With r2SCAN+rVV10 with HSE06 band edges, we obtain for SiO2 (001) (P41212) covered by orthorhombic GeS (001) a VBM of the film relative to the substrate of 4.10 eV and a CBM of the film relative to the substrate of -1.77 eV. With r2SCAN+rVV10, we obtain for fcc Al (100) deposited on triclinic Nb2Se9 (001) (remark: this method failed a lab check: work of separation) a work of separation of 1.48 J/m2. Calculations on the (170) surface plane of Mn1 Si2 Tb1 [Cmcm] with r2SCAN meta-GGA yield an E_surf of 1.41 J/m2. Calculations on orthorhombic ZrPtGe (101) deposited on orthorhombic Ti6Ge5 (010) with r2SCAN+rVV10 yield a work of separation of 3.14 J/m2, a d_min (film–substrate) of 2.42 Å and a ΔΦ (film relative to the substrate) of 0.546 eV. Calculations on C4 Ti1 V3 [Pm-3m] with r2SCAN meta-GGA yield an enthalpy of formation of -0.63 eV/atom. With r2SCAN+rVV10, we obtain for anti-bixbyite Mg3P2 (110) deposited on rhombohedral B6P (10-11) a work of separation of 1.80 J/m2, a d_min (film–substrate) of 2.01 Å and an interface dipole Δ of -2.24 eV. With r2SCAN+rVV10 with HSE06 band edges, we obtain for CdCl2/Cu2WS4 bilayer (remark: this method failed a lab check: barrier for holes) a VBM of the bottom layer relative to the top layer of 2.56 eV. Calculations on SnSe/MoS2 bilayer with HSE06 with r2SCAN's spin-orbit shift yield a calculated energy gap of the bottom layer of 2.07 eV and a calculated energy gap of the top layer of 1.51 eV. With r2SCAN meta-GGA, we obtain for Br in Cu at 400 K a free energy of grain boundary segregation of -1.18 eV, a grain boundary segregation energy for the lowest-energy site of -1.35 eV and a volume change per dissolved impurity atom of 11.8 Å^3. With r2SCAN+rVV10, we obtain for a stack of two FeCoTe4 monolayers (remark: this method failed a lab check: work of separation) a work of separation of 0.543 J/m2. With r2SCAN+rVV10, we obtain for bcc Na (110) deposited on orthorhombic AlGaN2 (100) [wurtzite (11-20)] a d_min (film–substrate) of 2.30 Å and an interface dipole Δ of -1.18 eV. With r2SCAN+rVV10, we obtain for hexagonal TaSi2 (10-10) deposited on cation-ordered rock-salt Li3NbO4 (110) (remark: this method failed a lab check: work of separation) a work of separation of 1.51 J/m2. With r2SCAN meta-GGA, we obtain for the (0001) surface of BaSrPb6 [R-3m] a workfunction of 3.54 eV. With HSE06+SOC, we obtain for Zn0.4375Cd0.5625Se/Cd0.375Mg0.625S0.125Se0.6875Te0.1875 on Cd0.375Mg0.625S0.125Se0.6875Te0.1875(001) a CBM of the second layer relative to the first layer of 0.503 eV, a VBM of the first layer relative to the second layer of 0.218 eV, a calculated energy gap of the first layer of 1.56 eV and a calculated energy gap of the second layer of 2.28 eV. With r2SCAN+rVV10 with HSE06 band edges, we obtain for Ru(0001) on LaAlO3(11−20) (rhombohedral perovskite structure) an n-type Schottky barrier height of 1.79 eV. With a dielectric-dependent hybrid+SOC, we obtain for the BaTixGe1−xO3 (x = 0.5)/LaScO3 interface, strained to YScO3 (001) (remark: this method failed a lab check: barrier for electrons) a CBM of the second layer relative to the first layer of 1.95 eV.